Computed values

formula, space group, case, theory, remark, result
added Al atom in a-SiOCN (11% H), -, "charge +3, Fermi level at the gap centre, ⟨lowest-energy site⟩ averaged over the simulation cells", PBEsol on r²SCAN geometries, not checked against measurements; the glass is a bond-switching model; the glass settled further in some cells, insertion energy relative to bulk Al 4.26 eV; solution energy with a gas-phase Al atom as reference 0.45 eV
aqueous [RuO3(OH)(H2O)], -, "trigonal bipyramidal, doublet", ωB97M-V/SMD//B3LYP-D4 with no outer waters, -, IAO partial charge of Ru 1.92 e; average IAO charge per oxo ligand -0.56 e; aqua ligand charge (IAO) 0.14 e; IAO charge on the hydroxide ligand -0.36 e; intrinsic atomic orbital (IAO) charge of the most positive hydrogen 0.436 e; electron spin population at the ruthenium centre 0.34
adlayer of MeCp on Hf/N-terminated HfN(100), -, 1.03 nm² surface supercell, RPBE//rev-vdW-DF2, not checked against measurements, "adlayer formation energy per adsorbate at 1.0/nm², with gaseous CH₄ and H₂ as reference states 6.42 eV; adlayer formation energy per adsorbate at 1.9/nm², with gaseous CH₄ and H₂ as reference states 6.42 eV"
bare W(110), -, "tricarbonyl(trimethylenemethane)ruthenium adsorbed on a full inhibitor layer of butanal (bound by butanal → C4H7O* + ½ H2; 4.0 per nm²), less one molecule per cell,, 1.48 nm² cell", transition-state theory on rev-vdW-DF2//r²SCAN+rVV10, not checked against measurements; it binds more strongly between the inhibitors; with estimated vibrations, kB T² d ln k_des/dT for molecular desorption at 250 °C 0.93 eV; log10(k_des/s⁻¹) for molecular desorption at 150 °C 9.7; log10(k_des/s⁻¹) for molecular desorption at 250 °C 11.9
the gas-phase reaction CoH(PF3)4 → CoH(PF3)3 + PF3, -, -, a collision-limit estimate on PBE0-D3(BJ) with Lindemann falloff, not checked against measurements, "log10 of an upper bound on the rate constant in s⁻¹ at 300 °C, in 100 Pa of N₂ 2.6"
defect of charge +2 consisting of holes self-trapped as a peroxide in a loosely packed amorphous InGaZnO₄ network of density 5.24 g/cm³, -, -, HSE06, "a learned potential made the glass; not checked against measurements, and a related check on crystals missed", standard deviation of the transition level ε(+2/0) over sites at the valence band maximum 0.21 eV; standard deviation over sites at the valence band maximum of the transition level ε(+2/0) relative to the VBM 0.17 eV
amorphous In-Ga-Zn oxide (In:Ga:Zn = 5:1:6), -, "O atom (bonded to 1 Ga and 3 Zn; 3.74 Å from the defect) at interstitial H (charge -1; as a hydroxyl; nearest metals Zn at 2.4 Å, Zn at 2.5 Å, In at 2.5 Å, Zn at 2.5 Å and In at 2.9 Å)", HSE06 on r²SCAN geometries, "such values missed their lab check; a learned potential made the glass; metals trap two of the electrons, and in HSE06 such forms are almost never as stable as charge +1; includes a lasting rearrangement of the glass", ¹⁷O QCC (C_Q) -3.16 MHz
beta-gallium(III) oxide, -, "point defect S_O, O site (CN = 3, two octahedral Ga neighbors), charge state 0", HSE06, -, minimum principal value of the onsite force-constant tensor Φii of the sulfur atom 10.4 eV/Å²; on-site force constant of S along the intermediate principal axis 13.9 eV/Å²; S self-force constant along the stiffest principal axis 23.4 eV/Å²
V_O+2H complex in a-InGaZnO (In:Ga:Zn = 2:1:1), -, mean across sites, HSE06, a learned potential made the glass; not checked against measurements, "Ea,min of a single metal-to-metal H hop, q = 0 0.55 eV; minimum elementary-step reaction barrier from two metal-coordinated H to one metal-coordinated H plus a hydroxyl (defect charge 0) 1.00 eV"
otherwise clean Al0.25Ga0.75N(10-10), -, "reaction NH3(g) + CH3* → NH2* + CH4(g) (exchange with a surface group; the molecule's H atom bonds to the surface group's C atom, and the rest of the molecule stays on the surface) at a surface Ga atom, a neighbouring N bears H, 1.29 nm² cell", HSE06-D3(BJ)//r²SCAN+rVV10, not checked against measurements; a higher saddle may lie on the way; one random arrangement of the alloy; the barrier may be largely the molecule's release from another site; the saddle covers only a later part of the step, "surface reaction barrier from the adsorbed reactant, E_act 1.56 eV; transition-state energy relative to the separated reactants -0.12 eV; reverse reaction barrier relative to the adsorbed product state 0.57 eV"
the gas-phase dissociative electron attachment e⁻ + HfCl4(py) → HfCl4⁻ + pyridine, -, py: pyridine, ωB97M-V//ωB97X-D3(BJ), not checked against measurements, thermochemical onset at 0 K -0.15 eV
NaAlGe, P4/nmm, r2SCAN lattice parameters and atomic positions, PBEsol + Boltzmann transport with a constant relaxation time, the same calculation in r2SCAN missed its lab check on Hall coefficients for a constant mean free path; so anisotropic that a polycrystal's value can lie far from the mean, "low-field ordinary Hall constant at 295 K for a field applied along the a direction (positive if hole-like) 58.4 ×10⁻¹⁰ m³/C; 295 K low-field ordinary Hall coefficient (B along c, electrons negative, holes positive) -5.09 ×10⁻¹⁰ m³/C; orientation-averaged normal Hall coefficient at 295 K (low field, negative for n-type conduction) 37.2 ×10⁻¹⁰ m³/C"